Calculated properties

Within rev-vdW-DF2, the dissociation of adsorbed CH₃CH₂C into adsorbed CH₃CHC and H on Pt(111) is found to have a carbon-hydrogen distance in the activated complex (bond being broken) of 1.64 Å, an absolute value of the transition-state imaginary frequency, frozen slab of 702 1/cm, a transition-state net Bader charge of the adsorbate of 0.03 e and a ZPVE correction to the forward barrier height of -0.15 eV.

An O atom (bonded to 1 In, 1 Ga and 1 Zn at 1.88 to 2.22 Å) in low-density non-crystalline InGaZnO₄ (mass density 5.24 g/cm³) (defect-free, quenched sample 1) was studied in DFT-r2SCAN (remark: such values missed their lab check; a learned potential made the glass; the sign means little, as η is near 1), where its ¹⁷O C_Q equals -5.33 MHz and its quadrupolar asymmetry parameter η_Q equals 0.90.

Within r2SCAN+rVV10, a short-circuited Rh(001)/KNbO₃(001)/Rh(001) capacitor with a tetragonal P4mm film (17 cation planes thick, ending in NbO2, fcc Rh strained to fit the film, abrupt single-domain model, at the interface that the polarization points toward) (remark: not checked against measurements) is found to have a number of contacts from film O to electrode Rh, normalized by interface area of 12.7 per nm², a shortest contact distance between film O and electrode Rh atoms of 2.07 Å, an average O(film)–Rh(electrode) bond length of 2.07 Å, a number of contacts from film Nb to electrode Rh, normalized by interface area of 25.4 per nm², a shortest contact distance between film Nb and electrode Rh atoms of 2.79 Å and an average Nb(film)–Rh(electrode) bond length of 2.79 Å.

The reaction MoOF5* + H2 → MoHOF4* + HF on amorphous TiO2 with 4.1 OH per nm², carrying the product of O-H* + MoF6 → O-MoF5* + HF (with that O pulled off the surface in the product's settled form) (1.46 nm² cell) was studied in optB88-vdW//r2SCAN+rVV10 (remark: not checked against measurements; one patch of a glass that a learned potential made; the adsorbed and transition states count from slightly different forms of the surface; the precursor's own reaction is doubtful; the reference surface relaxed to a lower form; the surface rearranged as it relaxed), where its activation energy from the adsorbed state equals 1.52 eV.